crystal & space group & system & theory & remark & result & expt. \\
\hline
InGa$_{2}$As$_{3}$ & #36 & - & GGA-PBE & doubtful: it includes the strain energy of another functional's geometry & E$_{form}$ -0.28 eV/atom & - \\
InSbSeTe$_{2}$ & #160 & two-dimensional structure, 1 layer thick & r²SCAN+D3(BJ) & doubtful & EA 4.85 eV & - \\
MgZnIn$_{4}$O$_{8}$ & #216 & - & GGA-PBEsol & - & E$_{form}$ -1.78 eV/atom & - \\
TiZr$_{2}$S$_{6}$ & - & two-dimensional structure & PET-OMAD-S (machine-learned potential) & - & E$_{form}$ -1.48 eV/atom & - \\
ordered Ga$_{0.6}$Al$_{0.4}$P & #8 & - & PET-OMAD-S (machine-learned potential) & - & average volume per atom 20.3 A^3/atom & - \\
scandium sesquitelluride (Sc$_{2}$Te$_{3}$) & #166 & two-dimensional structure, 1 layer thick & PBE+D3(BJ) & - & m$_{e}$* 0.45 mₑ & - \\
KCu$_{4}$Se$_{3}$ & #123 & Ba$_{\mathrm{K}}$ center, sublattice concentration 1/4 & optB88-vdW & - & DOS within ~0.4 eV of E$_{F}$ 0.381 states/eV per atom & - \\
Y$_{2}$TaNbO$_{8}$ & #5 & neutral Nb$_{\mathrm{i}}$ center, 24-atom supercell & GGA-PBEsol & - & largest atomic shift in the host crystal 0.274 angstrom & - \\
HfTiS$_{2}$Se$_{2}$ & #10 & two-dimensional structure, 1 layer thick & rVV10 & - & valence band maximum below the vacuum level 5.67 eV & - \\
SrAlSi & #187 & Sb$_{\mathrm{Si}}$ center, sublattice concentration 1/8 & GGA-PBE & - & DOS within ~0.4 eV of E$_{F}$ 0.392 states/eV per atom & - \\
galena (PbS) & Fm-3m & (001) surface, 8.8 Å film & HSE06@PBE & - & theoretical E$_{g}$ 1.40 eV & bulk PbS (NaCl type, Fm-3m): band gap = 0.42 eV (300 K, direct) \\
BiSb$_{3}$Se$_{4}$Te$_{2}$ & - & neutral V$_{\mathrm{Se}}$ center (site 1 of 4) in a sheet, 20-atom supercell, referenced to the pure elements & PET-MAD-S 1.6 (machine-learned potential) & - & formation energy 1.40 eV & - \\